Relaxed structures from a DFT study of an O vacancy near the interface of orthorhombic Hf0.5Zr0.5O2(100) on amorphous Al2O3

They can include metastable forms and reference structures, such as a clean host or a free molecule. Learned potentials proposed many of the starting structures, and made any amorphous part.

A periodic cell (Al54Hf25O180Zr25, charge +2), relaxed in r2SCAN:
284
Lattice="11.3069 0 0 0.0483 11.343 0 0 0 24.4208" pbc="T T T"
O 6.209 1.604 0.025
O 3.632 8.195 0.098
O 7.507 8.743 0.137
O 4.508 10.801 0.112
O 1.421 3.398 0.192
O 4.725 4.491 0.225
O 8.638 6.135 0.151
O 10.102 10.089 0.381
O 9.058 2.193 0.543
O 11.151 6.449 0.521
O 1.825 10.985 0.526
Zr 6.511 11.079 0.828
Zr 4.171 6.399 1.024
Zr 1.954 1.628 1.147
Zr 8.897 4.254 1.125
Zr 11.105 8.328 1.218
Hf 5.576 3.034 1.434
Hf 1.082 5.08 1.395
Hf 3.247 9.727 1.427
Hf 9.907 0.617 1.542
Hf 7.569 7.222 1.497
O 3.822 1.809 1.904
O 8.2 10.939 1.956
O 10.696 4.05 2.092
O 1.542 8.655 2.08
O 5.941 6.182 2.239
O 9.45 7.941 2.411
O 0.438 1.151 2.507
O 7.311 3.426 2.547
O 2.803 5.691 2.524
O 5.135 10.205 2.463
O 6.158 1.192 2.601
O 3.862 8.032 2.729
O 1.717 3.371 2.84
O 8.403 5.665 2.791
O 10.593 10.285 2.875
O 0.393 6.453 3.097
O 7.112 8.529 3.117
O 2.677 11.029 3.096
O 9.419 1.777 3.235
O 4.87 3.908 3.215
Zr 4.519 0.469 3.574
Zr 8.81 9.669 3.702
Zr 11.178 2.888 3.785
Zr 2.103 7.507 3.794
Zr 6.621 5.118 3.855
Hf 7.576 1.85 4.054
Hf 3.083 4.297 4.059
Hf 9.905 6.378 4.08
Hf 5.356 8.573 4.106
Hf 0.807 10.938 4.106
O 7.675 11.132 4.612
O 10.122 4.353 4.712
O 5.406 6.562 4.697
O 1.001 8.942 4.689
O 2.368 5.878 5.133
O 9.231 8.1 5.089
O 4.716 10.332 5.082
O 0.145 1.302 5.185
O 6.947 3.523 5.183
O 5.666 1.332 5.257
O 1.597 3.422 5.41
O 8.114 5.816 5.371
O 3.567 8.112 5.401
O 10.366 10.386 5.438
O 2.22 11.215 5.75
O 8.799 2.006 5.83
O 4.324 4.265 5.783
O 11.15 6.585 5.82
O 6.633 8.832 5.81
Zr 8.743 4.076 6.439
Zr 10.987 8.641 6.431
Zr 6.47 10.904 6.368
Zr 4.224 6.356 6.45
Zr 1.835 1.739 6.624
Hf 5.486 2.893 6.735
Hf 0.944 5.111 6.726
Hf 7.776 7.409 6.722
Hf 3.243 9.702 6.725
Hf 9.901 0.596 6.751
O 3.763 1.757 7.207
O 6.088 6.237 7.237
O 10.603 3.918 7.277
O 1.527 8.635 7.305
O 8.273 10.793 7.295
O 2.714 5.622 7.702
O 0.37 1.07 7.808
O 7.253 3.412 7.778
O 9.518 7.936 7.777
O 5.012 10.199 7.769
O 6.12 1.155 7.988
O 8.467 5.653 7.988
O 3.882 7.946 8.002
O 1.56 3.367 8.126
O 10.606 10.189 8.054
O 0.37 6.264 8.424
O 7.147 8.482 8.448
O 2.635 10.887 8.436
O 9.354 1.767 8.488
O 4.879 3.984 8.462
Zr 4.378 0.575 9.047
Zr 6.627 5.158 9.03
Zr 2.109 7.37 9.021
Zr 11.05 2.854 9.133
Zr 8.805 9.699 9.118
Hf 0.793 10.793 9.338
Hf 7.569 1.861 9.441
Hf 3.094 4 9.392
Hf 9.886 6.398 9.373
Hf 5.376 8.565 9.416
O 5.353 6.527 9.816
O 3.167 1.952 9.91
O 0.917 8.789 9.916
O 10.039 4.374 9.996
O 7.686 11.184 9.958
O 2.425 5.726 10.247
O 0.164 1.177 10.345
O 6.977 3.593 10.383
O 9.296 8.11 10.43
O 8.052 5.895 10.549
O 4.725 10.332 10.48
O 10.287 10.426 10.648
O 5.713 1.352 10.71
O 3.514 8.058 10.662
O 1.294 3.469 10.77
O 6.794 8.904 10.984
O 8.882 2.031 11.156
O 4.339 4.223 11.209
O 11.116 6.596 11.181
O 2.094 10.902 11.171
Zr 1.868 1.544 11.561
Zr 4.094 6.275 11.65
Zr 8.604 4.178 11.687
Zr 11.053 8.754 11.679
Zr 6.499 10.869 11.719
Hf 0.796 5.051 11.932
Hf 7.877 7.431 11.978
Hf 3.378 9.535 12.12
Hf 9.995 0.622 12.197
Hf 5.333 2.752 12.233
O 5.902 6.857 12.329
O 10.436 4.117 12.671
O 2.356 5.933 12.746
O 8.43 10.687 12.706
O 3.423 1.975 12.763
O 1.504 8.541 12.793
O 0.383 1.635 12.963
O 7.093 3.406 12.992
O 8.31 5.729 13.116
O 9.676 8.093 13.148
O 11.111 10.368 13.123
O 6.113 0.937 13.223
O 5.194 9.81 13.152
O 3.812 7.719 13.433
O 7.378 8.284 13.831
O 9.407 1.977 13.919
O 1.36 3.881 13.912
Al 5.621 7.81 13.893
O 2.862 10.464 13.893
Al 10.957 2.979 13.97
O 4.414 3.827 14.104
Al 2.109 7.172 14.064
Al 8.67 9.528 14.097
Al 2.894 2.918 14.186
Al 1.194 9.939 14.213
Al 7.909 2.75 14.395
O 0.316 6.377 14.464
Al 7.684 5.77 14.772
O 5.928 6.106 14.784
Al 10.197 7.38 14.765
Al 6.401 0.366 14.863
Al 4.204 9.976 15.014
Al 4.479 5.187 15.194
O 1.579 8.442 15.294
O 7.785 10.587 15.273
O 8.085 4.168 15.442
Al 0.968 4.97 15.415
O 2.762 5.829 15.357
O 10.041 9.082 15.412
O 6.966 1.857 15.53
O 5.265 8.553 15.478
O 2.363 2.125 15.559
O 10.803 3.88 15.598
O 0.774 11.006 15.645
O 8.931 6.627 15.746
O 5.007 0.004 15.804
Al 1.674 0.923 16.517
O 3.225 9.966 16.526
Al 11.019 9.995 16.605
Al 9.374 4.016 16.673
O 4.457 4.889 16.943
Al 6.122 8.168 16.985
Al 2.213 8.657 16.956
Al 8.216 10.33 16.971
Al 7.319 2.016 17.225
O 1.172 5.242 17.229
O 9.072 2.355 17.283
O 7.86 8.653 17.328
O 6.654 6.476 17.407
Al 2.932 5.671 17.473
O 9.819 10.934 17.461
Al 4.341 11.019 17.494
Al 8.561 6.91 17.681
O 7.302 0.318 17.767
O 0.486 1.422 17.752
O 3.1 7.396 17.765
O 0.724 9.194 17.821
O 2.804 0.663 17.87
Al 5.944 4.884 17.907
O 5.341 9.437 17.902
O 6.441 3.228 17.999
O 8.974 5.1 18.002
Al 10.13 1.241 18.189
O 10.339 7.165 18.265
Al 0.228 5.865 18.608
O 5.061 0.269 19.028
Al 1.654 1.113 19.184
O 3.114 5.363 19.297
Al 0.054 8.354 19.309
Al 6.908 0.107 19.479
O 1.224 7.016 19.498
Al 4.994 9.263 19.588
O 5.85 4.992 19.667
O 7.98 6.842 19.715
Al 3.068 7.263 19.748
O 10.187 2.107 19.779
O 1.668 2.864 19.754
O 10.849 4.741 19.782
O 3.217 9.231 19.835
O 4.987 7.521 19.866
Al 9.039 5.146 19.951
O 0.539 11.208 19.985
O 8.746 0.168 20.079
O 9.841 8.923 20.143
Al 3.052 3.896 20.236
O 4.446 2.846 20.283
O 8.12 3.706 20.313
Al 6.302 6.503 20.337
O 6.444 9.994 20.337
Al 4.452 1.097 20.443
O 6.795 1.636 20.377
Al 0.074 3.205 20.419
Al 6.266 3.395 20.376
O 2.767 0.577 20.538
Al 8.591 1.977 20.644
Al 2.059 10.267 20.749
Al 10.254 10.616 20.659
O 0.838 8.958 20.983
Al 8.907 7.715 21.12
O 9.319 6.013 21.562
O 3.052 7.181 21.805
O 2.529 4.294 21.946
O 5.034 0.305 21.96
O 0.221 2.757 22.134
O 6.427 6.298 22.078
O 7.769 8.73 22.058
Al 6.357 10.298 22.072
O 6.183 3.571 22.22
O 8.724 2.088 22.422
O 0.479 6.355 22.447
Al 0.294 8.116 22.409
O 2.797 10.118 22.428
O 10.311 10.577 22.416
Al 2.143 5.905 22.632
O 5.315 8.924 22.573
Al 3.608 8.569 22.778
Al 1.804 2.978 22.924
O 9.892 7.995 22.926
Al 3.677 0.153 23.098
Al 6.604 7.807 23.117
Al 7.21 2.53 23.278
Al 10.069 6.013 23.271
O 7.476 10.897 23.349
O 2.77 1.613 23.43
Al 10.189 2.468 23.429
Al 6.067 5.004 23.371
Al 8.893 9.591 23.387
O 10.068 4.237 23.781
O 0.841 8.938 23.838
Al 0.271 10.682 23.807
O 11.176 1.095 24.233
O 5.944 6.701 24.34
O 7.143 3.959 24.418
O 2.439 5.84 24.372

A periodic cell (Al54Hf25O180Zr25, charge +2), relaxed in HSE06:
284
Lattice="11.3069 0 0 0.0483 11.343 0 0 0 24.4208" pbc="T T T"
O 7.102 3.954 0.036
O 6.194 1.596 0.081
O 7.512 8.666 0.11
O 4.452 10.787 0.129
O 1.367 3.385 0.172
O 4.689 4.483 0.227
O 8.611 6.093 0.159
O 3.582 8.181 0.159
O 10.052 10.06 0.383
O 8.994 2.192 0.51
O 11.124 6.438 0.535
O 1.792 10.982 0.546
Zr 6.391 11.104 0.907
Zr 4.126 6.357 1.046
Zr 1.913 1.632 1.123
Zr 8.87 4.243 1.128
Zr 11.081 8.294 1.238
Hf 1.062 5.046 1.405
Hf 9.827 0.609 1.488
Hf 5.551 3.042 1.454
Hf 7.521 7.186 1.477
Hf 3.222 9.738 1.491
O 3.774 1.837 1.839
O 8.114 10.953 1.96
O 10.64 4.051 2.126
O 5.906 6.142 2.226
O 1.458 8.746 2.192
O 0.359 1.126 2.422
O 9.401 7.911 2.401
O 2.769 5.629 2.52
O 5.05 10.224 2.528
O 7.323 3.398 2.553
O 6.058 1.227 2.701
O 1.61 3.359 2.805
O 8.358 5.662 2.79
O 3.798 8.006 2.778
O 10.473 10.24 2.824
O 0.37 6.521 3.079
O 7.044 8.527 3.092
O 9.419 1.73 3.224
O 4.89 3.932 3.224
O 2.632 11.023 3.164
Zr 4.346 0.671 3.718
Zr 8.696 9.634 3.664
Zr 11.131 2.859 3.784
Zr 2.09 7.446 3.83
Zr 6.601 5.118 3.853
Hf 0.71 10.845 3.896
Hf 7.567 1.836 4.052
Hf 3.074 4.074 4.082
Hf 9.866 6.386 4.051
Hf 5.286 8.653 4.11
O 7.725 11.116 4.643
O 3.195 2.009 4.713
O 10.083 4.382 4.678
O 5.5 6.612 4.697
O 1.224 9.08 4.819
O 0.501 1.151 5.105
O 2.444 5.812 5.095
O 9.232 8.129 5.078
O 6.989 3.519 5.18
O 4.534 10.414 5.216
O 5.84 1.285 5.38
O 1.306 3.601 5.418
O 8.141 5.838 5.379
O 3.621 8.037 5.426
O 10.428 10.399 5.411
O 11.235 6.693 5.744
O 9.009 2.063 5.762
O 4.368 4.276 5.821
O 6.613 8.892 5.793
Zr 8.793 4.098 6.406
Zr 4.286 6.279 6.404
Zr 11.034 8.684 6.415
Zr 6.531 10.907 6.41
Zr 1.974 2.006 6.489
Hf 10.007 0.612 6.729
Hf 5.54 2.873 6.746
Hf 0.969 5.229 6.712
Hf 7.793 7.439 6.709
Hf 3.397 9.51 6.853
O 6.123 6.274 7.248
O 3.811 1.77 7.314
O 10.619 4.043 7.311
O 8.337 10.866 7.315
O 1.567 8.628 7.355
O 0.495 1.148 7.668
O 7.309 3.409 7.744
O 2.735 5.715 7.686
O 9.564 7.981 7.746
O 5.11 10.177 7.862
O 6.152 1.162 8.044
O 8.483 5.698 7.979
O 3.945 7.952 8.034
O 10.674 10.232 8.029
O 1.649 3.435 8.053
O 2.671 10.909 8.246
O 0.398 6.33 8.439
O 7.218 8.524 8.447
O 9.443 1.79 8.466
O 4.937 4.027 8.459
Zr 4.422 0.59 9.049
Zr 6.677 5.167 9.013
Zr 11.123 2.892 9.059
Zr 2.13 7.366 9.051
Zr 8.878 9.725 9.105
Hf 0.877 10.818 9.285
Hf 7.649 1.852 9.431
Hf 3.167 3.997 9.401
Hf 9.907 6.404 9.367
Hf 5.466 8.57 9.462
O 5.427 6.533 9.832
O 3.232 1.969 9.936
O 0.984 8.834 9.93
O 10.109 4.382 10.002
O 7.743 11.175 9.98
O 0.261 1.204 10.233
O 2.497 5.725 10.236
O 7.081 3.601 10.32
O 9.335 8.131 10.416
O 8.108 5.896 10.549
O 4.765 10.34 10.501
O 10.345 10.453 10.627
O 5.765 1.358 10.725
O 1.339 3.486 10.724
O 3.565 8.054 10.667
O 6.834 8.912 11.007
O 8.933 2.025 11.148
O 2.172 10.937 11.105
O 4.398 4.227 11.22
O 11.171 6.625 11.162
Zr 1.877 1.56 11.524
Zr 8.635 4.164 11.667
Zr 4.129 6.279 11.651
Zr 11.085 8.77 11.66
Zr 6.521 10.873 11.72
Hf 0.809 5.052 11.909
Hf 7.907 7.419 11.984
Hf 3.406 9.534 12.123
Hf 9.998 0.608 12.209
Hf 5.322 2.722 12.267
O 5.924 6.864 12.333
O 10.455 4.129 12.657
O 2.375 5.931 12.723
O 8.448 10.686 12.729
O 3.405 1.977 12.765
O 1.527 8.545 12.78
O 0.385 1.65 12.906
O 7.115 3.369 12.957
O 8.315 5.707 13.102
O 9.695 8.092 13.125
O 11.15 10.365 13.102
O 6.1 0.909 13.23
O 5.22 9.791 13.152
O 3.829 7.708 13.425
O 7.402 8.255 13.841
O 9.431 1.974 13.904
O 1.365 3.881 13.899
Al 5.638 7.806 13.895
O 2.882 10.447 13.895
Al 10.972 2.987 13.95
O 4.414 3.796 14.13
Al 2.123 7.159 14.052
Al 8.672 9.51 14.109
Al 2.882 2.906 14.195
Al 1.213 9.918 14.212
Al 7.925 2.733 14.376
O 0.323 6.376 14.45
Al 10.197 7.366 14.745
Al 7.686 5.757 14.758
O 5.928 6.085 14.779
Al 6.399 0.337 14.868
Al 4.207 9.95 15.03
Al 4.475 5.175 15.202
O 2.76 5.815 15.341
O 1.596 8.426 15.285
O 7.777 10.557 15.282
O 8.093 4.152 15.414
Al 0.969 4.972 15.406
O 10.046 9.067 15.394
O 6.996 1.823 15.507
O 5.276 8.537 15.486
O 2.325 2.107 15.551
O 10.806 3.88 15.581
O 0.779 10.978 15.644
O 8.935 6.611 15.731
O 5.056 11.324 15.815
Al 1.662 0.904 16.521
O 3.231 9.935 16.537
Al 11.014 9.974 16.599
Al 9.371 4.003 16.655
O 4.443 4.894 16.951
Al 6.121 8.153 16.999
Al 2.204 8.635 16.958
Al 8.205 10.313 16.982
Al 7.326 1.999 17.206
O 1.165 5.239 17.221
O 9.079 2.339 17.263
O 7.857 8.634 17.331
O 6.648 6.463 17.413
Al 2.92 5.657 17.493
O 9.811 10.912 17.452
Al 4.333 11 17.506
Al 8.554 6.886 17.68
O 7.302 0.308 17.776
O 0.474 1.386 17.759
O 3.083 7.378 17.777
O 0.707 9.161 17.812
O 2.787 0.636 17.867
O 6.44 3.225 17.927
Al 5.939 4.867 17.908
O 5.339 9.417 17.928
O 8.969 5.081 17.988
Al 10.114 1.219 18.183
O 10.323 7.144 18.27
Al 0.211 5.848 18.603
O 5.047 0.281 19.021
Al 1.636 1.073 19.189
O 3.091 5.339 19.309
Al 0.036 8.331 19.315
Al 6.876 0.096 19.487
O 1.206 6.995 19.5
Al 4.975 9.222 19.611
O 5.842 4.952 19.67
O 7.963 6.808 19.722
O 10.159 2.08 19.769
O 1.652 2.828 19.76
O 10.832 4.714 19.764
Al 3.044 7.243 19.765
O 3.201 9.198 19.849
Al 9.022 5.126 19.947
O 4.97 7.484 19.88
O 0.516 11.174 19.995
O 8.719 0.145 20.087
O 9.823 8.893 20.146
Al 3.027 3.872 20.247
O 4.425 2.829 20.322
O 8.101 3.686 20.314
Al 6.289 6.466 20.346
O 6.77 1.625 20.382
Al 0.05 3.178 20.399
Al 6.249 3.378 20.437
O 6.384 10.005 20.372
O 2.749 0.536 20.533
Al 4.431 1.075 20.455
Al 8.564 1.954 20.643
Al 10.224 10.585 20.667
Al 2.037 10.232 20.761
O 0.814 8.928 20.993
Al 8.887 7.689 21.135
O 9.306 5.984 21.559
O 3.026 7.168 21.835
O 2.489 4.281 21.945
O 4.983 0.297 21.989
O 7.731 8.708 22.045
O 0.181 2.75 22.117
O 6.404 6.266 22.086
Al 6.298 10.291 22.114
O 6.186 3.542 22.264
O 8.697 2.067 22.419
Al 0.253 8.105 22.423
O 2.755 10.088 22.446
O 10.274 10.529 22.421
O 0.451 6.346 22.462
Al 2.11 5.891 22.645
O 5.274 8.9 22.599
Al 3.57 8.546 22.832
Al 1.758 2.966 22.91
O 9.85 7.963 22.918
Al 3.616 0.132 23.113
Al 6.573 7.782 23.113
Al 7.222 2.512 23.339
Al 10.043 5.994 23.274
O 2.703 1.592 23.419
Al 10.162 2.462 23.408
Al 6.037 4.988 23.394
Al 8.831 9.556 23.402
O 7.398 10.854 23.414
O 10.039 4.219 23.79
Al 0.221 10.654 23.816
O 0.791 8.913 23.869
O 11.112 1.07 24.2
O 5.897 6.685 24.34
O 2.408 5.817 24.38

A periodic cell (Al54Hf25O180Zr25, charge +1, net moment 1 μB), relaxed in HSE06:
284
Lattice="11.3069 0 0 0.0483 11.343 0 0 0 24.4208" pbc="T T T"
O 7.106 3.955 0.046
O 6.197 1.596 0.091
O 3.602 8.18 0.139
O 7.528 8.664 0.107
O 4.468 10.781 0.114
O 1.374 3.393 0.165
O 4.695 4.485 0.233
O 8.62 6.095 0.165
O 10.065 10.066 0.389
O 8.99 2.185 0.504
O 11.129 6.443 0.523
O 1.801 10.985 0.546
Zr 6.397 11.11 0.933
Zr 1.908 1.642 1.124
Zr 8.87 4.243 1.139
Zr 4.137 6.372 1.052
Zr 11.092 8.299 1.226
Hf 1.069 5.055 1.413
Hf 9.848 0.614 1.519
Hf 5.542 3.04 1.464
Hf 7.54 7.194 1.491
Hf 3.234 9.732 1.478
O 3.768 1.819 1.827
O 8.136 10.955 1.962
O 10.645 4.046 2.099
O 1.507 8.651 2.112
O 5.919 6.157 2.231
O 9.428 7.917 2.41
O 0.39 1.129 2.457
O 2.786 5.635 2.522
O 5.064 10.224 2.502
O 7.314 3.404 2.559
O 6.052 1.222 2.708
O 1.619 3.381 2.792
O 8.364 5.664 2.795
O 3.836 8 2.752
O 10.52 10.263 2.849
O 0.377 6.454 3.089
O 7.072 8.538 3.093
O 9.412 1.749 3.221
O 4.885 3.938 3.223
O 2.636 10.954 3.182
Zr 4.34 0.649 3.735
Zr 8.741 9.64 3.684
Zr 11.144 2.876 3.783
Zr 2.106 7.432 3.798
Zr 6.597 5.124 3.859
Hf 0.737 10.87 3.997
Hf 7.565 1.84 4.065
Hf 3.072 4.083 4.102
Hf 9.879 6.376 4.066
Hf 5.307 8.655 4.102
O 7.73 11.116 4.635
O 3.184 2.016 4.67
O 10.048 4.357 4.671
O 5.476 6.619 4.7
O 1.057 8.943 4.711
O 0.326 1.223 5.116
O 2.434 5.825 5.112
O 9.23 8.117 5.081
O 6.969 3.528 5.182
O 4.623 10.404 5.175
O 5.83 1.293 5.377
O 1.315 3.577 5.41
O 8.122 5.835 5.38
O 3.588 8.096 5.403
O 10.408 10.387 5.431
O 8.93 2.045 5.796
O 4.363 4.294 5.832
O 11.177 6.625 5.785
O 6.632 8.88 5.793
Zr 1.973 1.891 6.449
Zr 8.776 4.091 6.409
Zr 4.258 6.335 6.404
Zr 11.029 8.659 6.411
Zr 6.531 10.908 6.402
Hf 10.003 0.615 6.73
Hf 5.521 2.876 6.747
Hf 0.972 5.185 6.719
Hf 7.783 7.432 6.711
Hf 3.341 9.635 6.797
O 3.811 1.732 7.305
O 10.607 4.017 7.309
O 6.101 6.277 7.252
O 1.555 8.644 7.319
O 8.333 10.853 7.316
O 0.49 1.115 7.699
O 7.291 3.417 7.75
O 2.741 5.697 7.699
O 9.548 7.969 7.754
O 5.091 10.199 7.827
O 6.16 1.163 8.044
O 8.47 5.689 7.983
O 3.916 7.982 8.008
O 10.657 10.22 8.038
O 1.641 3.406 8.054
O 0.399 6.326 8.442
O 7.198 8.527 8.447
O 2.704 10.858 8.413
O 9.437 1.786 8.474
O 4.925 4.004 8.476
Zr 6.657 5.167 9.011
Zr 2.137 7.386 9.024
Zr 4.417 0.594 9.055
Zr 11.126 2.882 9.056
Zr 8.866 9.72 9.095
Hf 0.857 10.817 9.292
Hf 7.639 1.855 9.425
Hf 3.139 4.008 9.386
Hf 9.903 6.402 9.358
Hf 5.43 8.579 9.432
O 5.405 6.541 9.825
O 3.229 1.977 9.946
O 0.969 8.823 9.927
O 10.104 4.379 9.999
O 7.742 11.179 9.982
O 2.482 5.74 10.236
O 0.241 1.202 10.265
O 7.068 3.601 10.327
O 9.326 8.127 10.416
O 8.095 5.896 10.545
O 4.765 10.342 10.508
O 10.337 10.446 10.634
O 5.766 1.359 10.726
O 1.333 3.49 10.722
O 3.555 8.066 10.664
O 6.817 8.91 11.002
O 8.924 2.03 11.156
O 4.388 4.239 11.225
O 11.151 6.623 11.171
O 2.145 10.934 11.161
Zr 1.882 1.563 11.528
Zr 4.119 6.285 11.644
Zr 8.636 4.166 11.659
Zr 11.08 8.766 11.656
Zr 6.525 10.871 11.712
Hf 0.808 5.059 11.899
Hf 7.896 7.422 11.971
Hf 3.404 9.542 12.121
Hf 10.01 0.613 12.193
Hf 5.324 2.731 12.249
O 5.918 6.861 12.333
O 10.457 4.133 12.657
O 2.367 5.935 12.726
O 8.449 10.69 12.722
O 3.411 1.982 12.769
O 1.521 8.545 12.787
O 0.389 1.653 12.916
O 7.111 3.378 12.958
O 8.317 5.712 13.097
O 9.691 8.094 13.127
O 11.138 10.363 13.111
O 6.104 0.913 13.223
O 5.218 9.794 13.17
O 3.826 7.711 13.428
O 7.401 8.259 13.835
O 9.433 1.979 13.905
Al 10.971 2.99 13.947
O 1.368 3.883 13.907
Al 5.637 7.811 13.891
O 2.882 10.446 13.902
O 4.413 3.803 14.136
Al 2.119 7.165 14.051
Al 8.678 9.513 14.095
Al 2.886 2.91 14.196
Al 1.211 9.92 14.205
Al 7.924 2.733 14.367
O 0.32 6.38 14.459
Al 7.686 5.755 14.749
Al 10.19 7.366 14.742
O 5.931 6.088 14.783
Al 6.402 0.334 14.856
Al 4.215 9.949 15.022
Al 4.477 5.181 15.202
O 2.76 5.821 15.348
O 1.593 8.429 15.289
O 7.782 10.556 15.276
O 8.095 4.151 15.411
Al 0.968 4.974 15.405
O 10.043 9.065 15.398
O 7.002 1.818 15.5
O 5.28 8.533 15.489
O 2.335 2.108 15.555
O 10.806 3.881 15.584
O 0.782 10.979 15.644
O 8.931 6.61 15.731
O 5.065 11.323 15.814
Al 1.664 0.904 16.517
O 3.24 9.934 16.536
Al 11.018 9.971 16.595
Al 9.37 4.002 16.653
O 4.446 4.901 16.953
Al 6.125 8.153 17
Al 2.208 8.639 16.956
Al 8.212 10.311 16.973
Al 7.33 1.997 17.198
O 1.166 5.238 17.223
O 9.082 2.338 17.265
O 7.861 8.634 17.332
O 6.651 6.465 17.421
O 9.817 10.911 17.449
Al 2.921 5.662 17.488
Al 4.34 11 17.503
Al 8.557 6.885 17.676
O 7.309 0.306 17.771
O 0.476 1.388 17.757
O 3.085 7.381 17.779
O 0.712 9.165 17.814
O 2.789 0.634 17.863
O 6.446 3.229 17.907
Al 5.941 4.867 17.909
O 5.346 9.418 17.931
O 8.977 5.082 17.988
Al 10.117 1.216 18.185
O 10.326 7.148 18.268
Al 0.212 5.85 18.601
O 5.054 0.292 19.013
Al 1.64 1.075 19.184
O 3.096 5.341 19.306
Al 0.04 8.334 19.313
Al 6.882 0.1 19.482
O 1.208 6.996 19.498
Al 4.985 9.219 19.615
O 5.85 4.948 19.673
O 7.971 6.808 19.725
O 10.165 2.087 19.767
O 1.657 2.831 19.758
O 10.837 4.718 19.767
Al 3.048 7.243 19.766
O 3.21 9.198 19.848
O 4.979 7.48 19.878
Al 9.028 5.131 19.953
O 0.521 11.18 19.993
O 8.729 0.151 20.079
O 9.828 8.897 20.147
Al 3.032 3.876 20.248
O 4.431 2.833 20.329
O 8.107 3.691 20.318
Al 6.297 6.463 20.349
O 6.779 1.63 20.374
Al 0.056 3.18 20.402
O 6.39 10.013 20.371
O 2.756 0.537 20.523
Al 4.436 1.078 20.452
Al 6.256 3.381 20.457
Al 8.571 1.959 20.644
Al 10.231 10.589 20.669
Al 2.046 10.235 20.758
O 0.82 8.933 20.985
Al 8.896 7.693 21.142
O 9.314 5.988 21.563
O 3.03 7.169 21.825
O 2.492 4.286 21.943
O 4.989 0.3 21.982
O 7.736 8.71 22.043
O 0.187 2.749 22.117
O 6.412 6.261 22.087
Al 6.305 10.294 22.117
O 6.2 3.535 22.277
O 8.706 2.064 22.417
Al 0.26 8.109 22.417
O 2.769 10.092 22.436
O 10.281 10.545 22.423
O 0.458 6.35 22.456
Al 2.117 5.896 22.65
O 5.285 8.894 22.583
Al 3.581 8.549 22.822
Al 1.763 2.969 22.91
O 9.857 7.972 22.912
Al 3.626 0.135 23.114
Al 6.584 7.781 23.116
Al 10.051 5.994 23.284
O 2.707 1.593 23.406
Al 7.245 2.506 23.365
Al 10.166 2.463 23.417
Al 6.045 4.986 23.407
Al 8.835 9.566 23.409
O 7.405 10.856 23.414
O 10.034 4.219 23.785
Al 0.229 10.664 23.823
O 0.8 8.927 23.85
O 11.126 1.081 24.218
O 5.909 6.684 24.341
O 2.418 5.824 24.381
